DFT results

Formula & Symmetry & System & Functional & Remark & Result \\
\hline
Si(111) with a single hydrogen atom chemisorbed on each first-layer silicon atom & - & etch step (*Si)GeHCl2 + HCl(g) → *SiH + GeHCl3(g) (HCl breaking the last Ge-Si back bond), periodic slab with a lateral area of 1.15 nm² & RPBE//r2SCAN+rVV10 & r2SCAN+rVV10 missed its lab check on barriers & forward barrier from the adsorbed state 2.07 eV; ΔE$_{TS}$ vs. isolated reactants 2.10 eV; E$_{a}$,rev (from adsorbed products) 2.41 eV \\
amorphous InGaZnO4 of low density (4.75 g/cm³) & - & Ga atom (neighbours O at 1.95, 1.99 and 2.02 Å; H at 1.56 and 1.85 Å; nearest metal Ga at 2.94 Å; 1.56 Å from the defect) at an O vacancy holding two H (charge 0; as two H on metals; the missing O was bonded to 1 Ga and 2 Zn; nearest metals Ga at 1.8 Å, Zn at 2.0 Å, Zn at 2.8 Å, In at 2.9 Å and Ga at 3.7 Å) & HSE06 ΔSCF on r2SCAN geometries & not checked against measurements; a learned potential made the glass & gallium 2p core-level binding energy minus its mean value in the film without defects -0.01 eV \\
Σ39 (752)[-111] symmetric tilt grain boundary in bcc Mo & - & - & RPBE & not checked against measurements & separation energy 3.74 J/m2 \\
ceria (CeO$_{2}$) & Fm$\bar{3}$m, No. 225 & As$_{\mathrm{O}}$ & DFT (r2SCAN) & this charge state isn't settled & nearest-neighbor As-Ce distance (charge state -1) 2.60 Å; distance of the As atom from the lattice site, charge -1 0.00 Å \\